Simulation summary

AlRhW$_{2}$ (space group I4/mmm)
functional: r2SCAN
density of states within about 0.2 eV of the Fermi energy: 0.595 states/eV per atom
mean Fermi velocity ⟨v$_{F}$⟩: 5.255 10⁵ m/s
Drude ħω_p (rms average over x, y and z): 6.071 eV
unscreened plasma energy in the basal plane: 6.372 eV
Drude plasma energy ħω_p along the c axis: 5.419 eV
orientationally averaged ρλ figure of merit: 8.468 10⁻¹⁶ Ω m²

CSi7 (space group R3)
functional: PBEsol
density of states within about 0.2 eV of the Fermi energy: 0.163 states/eV per atom

AgLa$_{2}$Ni (space group P4/mmm)
functional: vdW-DF-cx
density of states within about 0.2 eV of the Fermi energy: 1.145 states/eV per atom
mean Fermi velocity ⟨v$_{F}$⟩: 3.534 10⁵ m/s

MoS$_{2}$Se$_{2}$V (space group P$\bar{6}$m2)
functional: r2SCAN+rVV10+SOC
density of states within about 0.2 eV of the Fermi energy: 0.262 states/eV per atom
maximum local spin moment: 1.035 Bohr magnetons
maximum absolute m$_{orb}$ over all atomic sites: 0.006 Bohr magnetons

PtAl5 (space group P-3m1), on the lattice of NiAl5
functional: WC
density of states within about 0.2 eV of the Fermi energy: 0.371 states/eV per atom

Bi$_{2}$PY$_{3}$ (space group P$\bar{3}$m1)
functional: LDA
density of states within about 0.2 eV of the Fermi energy: 0.211 states/eV per atom

Hf$_{2}$MnW$_{3}$ (space group R$\bar{3}$m), at the lattice parameters of Hf$_{2}$Cr$_{3}$Mn
functional: PBEsol
density of states within about 0.2 eV of the Fermi energy: 0.629 states/eV per atom

Co$_{5}$Mo (space group P$\bar{6}$2m)
functional: WC
density of states within about 0.2 eV of the Fermi energy: 1.144 states/eV per atom
spin polarization ratio near the Fermi energy: -17.70 %
maximum local spin moment: 0.982 Bohr magnetons